According to r2SCAN, an O atom (bonded to 2 Ga and 1 Zn; 3.08 Å from the defect) at interstitial H (charge -1; as a hydroxyl; nearest metals Zn at 2.3 Å, Ga at 2.4 Å, Ga at 2.5 Å, Zn at 2.6 Å and Ga at 3.3 Å) in gallium zinc oxide (amorphous, 2 Ga per 1 Zn) (remark: not checked against measurements; a learned potential made the glass; it may ionize in a larger cell; metals trap two of the electrons; without the cell's charged background, about 0.2 eV higher per unit of positive charge; with the core hole its sign may differ) has an initial-state O 1s binding-energy shift (relative to its element's mean in the defect-free film) of 0.23 eV and an initial-state O 1s binding-energy shift (relative to the same atom without the defect) of 0.10 eV.
According to r2SCAN, an O atom (bonded to 1 In and 1 Ga; 2.70 Å from the defect) at interstitial H (charge -1; as a hydroxyl; nearest metals Ga at 2.4 Å, Ga at 2.5 Å, Ga at 2.6 Å, Ga at 2.6 Å and In at 2.8 Å) in indium gallium oxide (amorphous, 1 In per 2 Ga) (remark: not checked against measurements; a learned potential made the glass; metals trap two of the electrons, and in HSE06 such forms are almost never as stable as charge +1; includes a lasting rearrangement of the glass; without the cell's charged background, about 0.2 eV higher per unit of positive charge; with the core hole its sign may differ) has an initial-state O 1s binding-energy shift (relative to its element's mean in the defect-free film) of -1.29 eV and an initial-state O 1s binding-energy shift (relative to the same atom without the defect) of -0.33 eV.
According to r2SCAN, an O atom (bonded to 2 Ga; 1.54 Å from the defect) at interstitial H (charge +1; as a hydroxyl; nearest metals Ga at 2.4 Å, Ga at 2.5 Å, In at 2.5 Å, Ga at 2.7 Å and Ga at 3.3 Å) in indium gallium oxide (amorphous, 1 In per 5 Ga) (remark: not checked against measurements; a learned potential made the glass; without the cell's charged background, about 0.2 eV higher per unit of positive charge; with the core hole its sign may differ) has an initial-state O 1s binding-energy shift (relative to its element's mean in the defect-free film) of -0.63 eV and an initial-state O 1s binding-energy shift (relative to the same atom without the defect) of 0.42 eV.
At the r2SCAN level, an O atom (bonded to 1 In and 2 Ga; 2.63 Å from the defect) at interstitial H (charge -1; as H on metal; nearest metals In at 1.9 Å, In at 2.1 Å, Ga at 2.8 Å, In at 3.0 Å and Ga at 3.0 Å) in a-InGaZnO (In:Ga:Zn = 1:4:1) (remark: not checked against measurements; a learned potential made the glass; usually not the lowest form at this charge; without the cell's charged background, about 0.2 eV higher per unit of positive charge; with the core hole its sign may differ) shows an initial-state O 1s binding-energy shift (relative to its element's mean in the defect-free film) of 0.04 eV and an initial-state O 1s binding-energy shift (relative to the same atom without the defect) of -0.21 eV.
According to r2SCAN, an O atom (bonded to 1 In and 2 Ga; 2.78 Å from the defect) at an O vacancy holding two H (charge +2; as one H on metal and a hydroxyl; the missing O was bonded to 2 In and 2 Ga; nearest metals Ga at 1.9 Å, In at 2.2 Å, In at 2.3 Å, Ga at 3.3 Å and Ga at 3.5 Å) in amorphous In-Ga oxide (In:Ga = 2:1) (remark: not checked against measurements; a learned potential made the glass; without the cell's charged background, about 0.2 eV higher per unit of positive charge; with the core hole its sign may differ) has an initial-state O 1s binding-energy shift (relative to its element's mean in the defect-free film) of 0.32 eV and an initial-state O 1s binding-energy shift (relative to the same atom without the defect) of 0.16 eV.
At the r2SCAN level, an O atom (bonded to 2 Ga and 1 Zn; 3.61 Å from the defect) at an O vacancy (charge +2; the missing O was bonded to 2 Ga and 1 Zn; nearest metals Ga at 1.6 Å, Ga at 2.0 Å, Zn at 2.0 Å, Zn at 3.0 Å and Zn at 3.4 Å) in gallium zinc oxide (amorphous, 1 Ga per 1 Zn) (remark: not checked against measurements; a learned potential made the glass; includes a lasting rearrangement of the glass; without the cell's charged background, about 0.2 eV higher per unit of positive charge; with the core hole its sign may differ) shows an initial-state O 1s binding-energy shift (relative to its element's mean in the defect-free film) of 0.05 eV and an initial-state O 1s binding-energy shift (relative to the same atom without the defect) of 0.02 eV.
At the r2SCAN level, an O atom (bonded to 2 In and 1 Ga; 2.66 Å from the defect) at an O vacancy holding one H (charge -1; as H on metal; the missing O was bonded to 1 In, 2 Ga and 1 Zn; nearest metals Ga at 1.8 Å, In at 1.9 Å, Ga at 2.3 Å, Zn at 2.3 Å and Ga at 3.5 Å) in a-InGaZnO (In:Ga:Zn = 3:2:1) (remark: not checked against measurements; a learned potential made the glass; metals trap two of the electrons, and in HSE06 such forms are almost never as stable as charge +1; without the cell's charged background, about 0.2 eV higher per unit of positive charge; with the core hole its sign may differ) shows an initial-state O 1s binding-energy shift (relative to its element's mean in the defect-free film) of 0.11 eV and an initial-state O 1s binding-energy shift (relative to the same atom without the defect) of 0.22 eV.
According to r2SCAN, an O atom (neighbours Ga at 1.94 Å (which has 5 O), In at 2.07 Å (6 O), In at 2.16 Å (6 O); 3.02 Å from the defect) at interstitial H (charge -1; as H on metal; nearest metals In at 1.8 Å, Ga at 1.9 Å, In at 2.5 Å, Zn at 2.6 Å and In at 3.2 Å) in a-InGaZnO (In:Ga:Zn = 2:3:1) (remark: not checked against measurements; a learned potential made the glass; usually not the lowest form at this charge; without the cell's charged background, about 0.2 eV higher per unit of positive charge; with the core hole its sign may differ) has an initial-state O 1s binding-energy shift (relative to its element's mean in the defect-free film) of -0.51 eV and an initial-state O 1s binding-energy shift (relative to the same atom without the defect) of -0.72 eV.
According to r2SCAN, an O atom (bonded to 1 In and 3 Zn; 3.75 Å from the defect) at an O vacancy (charge +2; the missing O was bonded to 1 In and 3 Zn; nearest metals Zn at 1.8 Å, In at 2.5 Å, Zn at 2.5 Å, Zn at 2.6 Å and In at 3.3 Å) in indium zinc oxide (amorphous, 1 In per 2 Zn) (remark: not checked against measurements; a learned potential made the glass; includes a lasting rearrangement of the glass; without the cell's charged background, about 0.2 eV higher per unit of positive charge; with the core hole its sign may differ) has an initial-state O 1s binding-energy shift (relative to its element's mean in the defect-free film) of 0.24 eV and an initial-state O 1s binding-energy shift (relative to the same atom without the defect) of 0.03 eV.
At the r2SCAN level, an O atom (bonded to 3 Ga; 2.86 Å from the defect) at interstitial H (charge -1; as H on metal; nearest metals Ga at 1.6 Å, Ga at 2.0 Å, Ga at 3.1 Å, Ga at 3.6 Å and Ga at 3.6 Å) in Ga2O3 with an amorphous structure (remark: not checked against measurements; a learned potential made the glass; usually not the lowest form at this charge; without the cell's charged background, about 0.2 eV higher per unit of positive charge; with the core hole its sign may differ) shows an initial-state O 1s binding-energy shift (relative to its element's mean in the defect-free film) of -0.01 eV and an initial-state O 1s binding-energy shift (relative to the same atom without the defect) of 0.01 eV.
At the r2SCAN level, an O atom (bonded to 1 In, 1 Ga and 2 Zn; 2.62 Å from the defect) at an O vacancy holding two H (charge 0; as two H on metals; the missing O was bonded to 2 In, 1 Ga and 1 Zn; nearest metals In at 2.0 Å, Ga at 2.3 Å, Zn at 2.6 Å, In at 2.6 Å and Zn at 3.5 Å) in low-density amorphous InGaZnO4 (4.75 g/cm³) (remark: not checked against measurements; a learned potential made the glass; includes a lasting rearrangement of the glass; with the core hole its sign may differ) shows an initial-state O 1s binding-energy shift (relative to its element's mean in the defect-free film) of 0.65 eV and an initial-state O 1s binding-energy shift (relative to the same atom without the defect) of 0.34 eV.
According to r2SCAN, an O atom (bonded to 4 In; 3.21 Å from the defect) at an O vacancy with one H 3.8 Å away (charge -1; as H on metal; the missing O was bonded to 3 In and 1 Zn; the metals nearest to the vacant site are Zn at 1.8 Å, In at 1.8 Å, In at 2.2 Å, Zn at 2.9 Å and In at 3.2 Å) in indium zinc oxide (amorphous, 2 In per 1 Zn) (remark: not checked against measurements; a learned potential made the glass; it may ionize in a larger cell; metals trap two of the electrons, and in HSE06 such forms are almost never as stable as charge +1; without the cell's charged background, about 0.2 eV higher per unit of positive charge; with the core hole its sign may differ) has an initial-state O 1s binding-energy shift (relative to its element's mean in the defect-free film) of -0.07 eV and an initial-state O 1s binding-energy shift (relative to the same atom without the defect) of 0.12 eV.
At the r2SCAN level, an O atom (bonded to 3 In and 1 Ga; 3.09 Å from the defect) at interstitial H (charge +1; as a hydroxyl; nearest metals Ga at 2.4 Å, In at 2.6 Å, In at 2.7 Å, In at 2.9 Å and In at 3.1 Å) in indium gallium oxide (amorphous, 3 In per 1 Ga) (remark: not checked against measurements; a learned potential made the glass; without the cell's charged background, about 0.2 eV higher per unit of positive charge; with the core hole its sign may differ) shows an initial-state O 1s binding-energy shift (relative to its element's mean in the defect-free film) of 0.38 eV and an initial-state O 1s binding-energy shift (relative to the same atom without the defect) of 0.02 eV.
At the r2SCAN level, an O atom (bonded to 2 Ga and 1 Zn; to 2 Ga and 2 Zn without the defect; 1.88 Å from the defect) at an O vacancy holding two H (charge +2; as one H on metal and a hydroxyl; the missing O was bonded to 3 Ga; nearest metals Ga at 1.8 Å, Ga at 2.0 Å, Ga at 2.2 Å, Ga at 3.1 Å and Zn at 3.6 Å) in gallium zinc oxide (amorphous, 5 Ga per 1 Zn) (remark: not checked against measurements; a learned potential made the glass; without the cell's charged background, about 0.2 eV higher per unit of positive charge; with the core hole its sign may differ) shows an initial-state O 1s binding-energy shift (relative to its element's mean in the defect-free film) of 0.66 eV and an initial-state O 1s binding-energy shift (relative to the same atom without the defect) of 0.46 eV.
According to r2SCAN, an O atom (neighbours Ga at 1.84 Å (which has 4 O), Ga at 1.88 Å (4 O), Ga at 1.97 Å (3 O); 3.52 Å from the defect) at an O vacancy (charge 0; the missing O was bonded to 1 Ga and 3 Zn; nearest metals Ga at 1.6 Å, Zn at 1.7 Å, Zn at 2.6 Å, Zn at 2.8 Å and Ga at 3.2 Å) in amorphous Ga-Zn oxide (Ga:Zn = 1:5) (remark: not checked against measurements; a learned potential made the glass; with the core hole its sign may differ) has an initial-state O 1s binding-energy shift (relative to its element's mean in the defect-free film) of -0.05 eV and an initial-state O 1s binding-energy shift (relative to the same atom without the defect) of -0.34 eV.